La3P2S in Immm; AM05; near-Fermi-level density of states (DOS, window half-width ≈ 0.2 eV): 0.290 states/eV per atom
ordered ZrGe₀.₂₅Sn₀.₇₅ in P4̄3m, #215; PBEsol+SOC; near-Fermi-level density of states (DOS, window half-width ≈ 0.2 eV): 0.494 states/eV per atom
Zn₃Rh₂Ni in P4/mmm, #123, lattice fixed to that of NiAu₂Zn₃; HSE; calculated electronic band gap: 0.00 eV
InAl₅As₆ in P3̄1m, #162, -1% strain applied along the [11̄00] axis; HSE; near-Fermi-level density of states (DOS, window half-width ≈ 0.4 eV): 0.242 states/eV per atom; E(ε) − E(0): 0.593 meV/atom; uniaxial stress σ (positive in tension): -1.026 GPa
Ir₂C in Pnnm, #58; r²SCAN; calculated electronic band gap: 0.00 eV
Sn₇Ge₃PbSi in P3m1, #156, external pressure of 4.5 GPa; r2SCAN+SOC; volume: 28.8 A^3/atom
HgCu₃Ti₄ in I4/mmm, #139; BEEF-vdW; near-Fermi-level density of states (DOS, window half-width ≈ 0.2 eV): 1.257 states/eV per atom
TiNbMoZn in P4mm, -3% uniaxial strain along [001]; HSE; volume: 15.8 A^3/atom
ordered Ge₀.₂₅Si₀.₇₅ in P3m1, #156; ωB97X; calculated electronic band gap: 5.22 eV
Au2Cu3AgIn2 in C222; SevenNet-l3i5 (machine-learned potential); lowest optical-branch frequency at the BZ center (negative for an imaginary mode): 25.07 cm^-1
Au₃PSe₄ in Pmn2₁, #31; GGA-PBEsol; formation energy from the elements: 0.06 eV per atom
ZnK₄Sb₂ in R3̄m, #166; B1WC; calculated electronic band gap: 1.68 eV